Calculated properties

Q: What does PBEsol give for a two-dimensional (2D) nanosheet of NbWSe₃S (+1.6% in-plane biaxial strain)?
A: The density of states N(E) averaged over approximately EF ± 0.2 eV is 0.573 states/eV per atom, the E_strain is 6.155 meV atom⁻¹ and the avg. in-plane σ2D (tension > 0) is 2.068 N/m.

Task: estimate the optB88-vdW result for WMoO5 in I4mm (at 5 GPa).
Answer: density of states N(E) averaged over approximately EF ± 0.2 eV 0.404 states/eV per atom

Q: What does PBE give for a two-dimensional (2D) nanosheet of TaRe₂S₅Se?
A: The density of states N(E) averaged over approximately EF ± 0.2 eV is 0.401 states/eV per atom.

Q: What does r2SCAN give for ZnCNi₃ in Pm3̄m (lattice parameters set to MgCNi₃ values)?
A: The density of states N(E) averaged over approximately EF ± 0.2 eV is 0.774 states/eV per atom, the spin polarization P close to the Fermi level is -26.80 % and the max. atomic spin moment ms is 0.100 μB.

Task: estimate the PBEsol result for SnPtS₂Te₂ in P2/m (+1.5% equibiaxial strain in (001)).
Answer: density of states N(E) averaged over approximately EF ± 0.2 eV 0.224 states/eV per atom, E_strain 2.218 meV atom⁻¹ and mean in-plane normal stress in the tension-positive convention 1.092 GPa

Q: What does r2SCAN give for HfNbCN in P4/mmm?
A: The density of states N(E) averaged over approximately EF ± 0.2 eV is 0.340 states/eV per atom and the average Fermi velocity is 8.513 10⁵ m/s.

Q: What does WC give for a two-dimensional (2D) nanosheet of WNbS₄?
A: The density of states N(E) averaged over approximately EF ± 0.2 eV is 0.455 states/eV per atom.

Task: estimate the PW91 result for ordered Zr₀.₅Ti₀.₅Ge in Amm2 (+2% equibiaxial strain in (001)).
Answer: density of states N(E) averaged over approximately EF ± 0.2 eV 0.470 states/eV per atom

Task: estimate the rev-vdW-DF2 result for NbZrCN in R3m.
Answer: density of states N(E) averaged over approximately EF ± 0.2 eV 0.335 states/eV per atom and average Fermi velocity 6.591 10⁵ m/s

Task: estimate the vdW-DF-C09 result for Cu3Au-type ZnPt₃.
Answer: density of states N(E) averaged over approximately EF ± 0.2 eV 0.850 states/eV per atom and average Fermi velocity 4.516 10⁵ m/s

Q: What does r2SCAN give for TiTaRuCu in F-43m (at 2 GPa)?
A: The density of states N(E) averaged over approximately EF ± 0.2 eV is 0.665 states/eV per atom and the average Fermi velocity is 2.711 10⁵ m/s.

Task: estimate the PBE result for W₂N (ditungsten nitride) in I4₁/amd (lattice parameters set to Ti₂N values).
Answer: density of states N(E) averaged over approximately EF ± 0.2 eV 0.677 states/eV per atom

Q: What does PBE+D3(BJ) give for NbWSe₂Te₂ in P3m1 (-3% equibiaxial strain in (0001))?
A: The density of states N(E) averaged over approximately EF ± 0.2 eV is 0.780 states/eV per atom, the E_strain is 23.94 meV atom⁻¹ and the mean in-plane normal stress in the tension-positive convention is -5.289 GPa.

Q: What does PBE give for Pb2ZrNbO6 in P4/mmm?
A: The density of states N(E) averaged over approximately EF ± 0.2 eV is 0.375 states/eV per atom.

Task: estimate the PBE result for ordered Ta₀.₅Nb₀.₅O₂ in Cmmm.
Answer: density of states N(E) averaged over approximately EF ± 0.2 eV 0.496 states/eV per atom

Task: estimate the PBE+SOC result for In in Im-3m.
Answer: density of states N(E) averaged over approximately EF ± 0.2 eV 0.488 states/eV per atom and average Fermi velocity 14.04 10⁵ m/s

Q: What does rSCAN give for ordered ZrS₀.₅Se₁.₅ in P3m1 (lattice parameters set to Mo₂SSe₃ values)?
A: The density of states N(E) averaged over approximately EF ± 0.2 eV is 0.472 states/eV per atom.

Task: estimate the PBEsol result for SrSn₂Si₂ in P3̄m1 (uniaxial ε_[0001] = +2.25%, ε⊥ = 0) (remark: doubtful).
Answer: density of states N(E) averaged over approximately EF ± 0.2 eV 0.275 states/eV per atom

Task: estimate the PBE+D3(BJ) result for CsTlBr3 in Pm-3m.
Answer: density of states N(E) averaged over approximately EF ± 0.2 eV 0.230 states/eV per atom

Q: What does optB88-vdW give for Sr₂TiNbO₆ in P4/mmm (lattice parameters set to Sr₂ZrNbO₆ values)?
A: The density of states N(E) averaged over approximately EF ± 0.2 eV is 0.239 states/eV per atom.

Q: What does optB88-vdW give for OsIrSe₄ in P2/m (at 1 GPa)?
A: The density of states N(E) averaged over approximately EF ± 0.2 eV is 0.985 states/eV per atom.

Q: What does PBE give for YNb₃C₃ in P6̄m2?
A: The density of states N(E) averaged over approximately EF ± 0.2 eV is 0.747 states/eV per atom.

Task: estimate the PBE result for RuNi₃Si₂ in P3̄m1.
Answer: density of states N(E) averaged over approximately EF ± 0.2 eV 0.591 states/eV per atom

Q: What does PBE give for ZrVWC2 in R3m?
A: The density of states N(E) averaged over approximately EF ± 0.2 eV is 0.331 states/eV per atom.